## Ti7Al (space group P4/mmm)
HSE06 results
formation energy: -0.08 eV/atom

## PdNiSn (space group P4/nmm)
BEEF-vdW results
formation energy: -0.31 eV/atom

## Rb2TiF4Cl2 (space group C2/m)
HSE06 results
formation energy: -2.91 eV/atom

## LiGeP (space group R3m)
PET-OMAD-S (machine-learned potential) results
formation energy: -0.36 eV/atom

## Rb2TlCO3F (space group P21/m)
r²SCAN results
formation energy: -1.90 eV/atom

## La4NiGa3 (space group Pmm2)
r2SCAN+rVV10 results
formation energy: -0.56 eV/atom

## Pd2AgSn (space group Fm-3m)
PBEsol results
formation energy: -0.41 eV/atom

## WMn2 (space group Fd-3m)
optB86b-vdW results
formation energy: -0.11 eV/atom

## cubic SrF2, initial structure: fluorite
RPA@r2SCAN results
formation energy: -4.20 eV/atom
experiment: formation enthalpy = -289 kcal/mol, or -4.177 eV/atom (298 K)

## Sn3MoS6Se2 (space group P3m1)
optB86b-vdW results
remark: doubtful: it includes the strain energy of another functional's geometry
formation energy: -0.47 eV/atom

## MgAgBr3 (space group R-3)
PET-MAD-S 1.6 (machine-learned potential) results
formation energy: -1.30 eV/atom

## Ca4TeSI2 (space group P2/m)
PBEsol results
formation energy: -1.57 eV/atom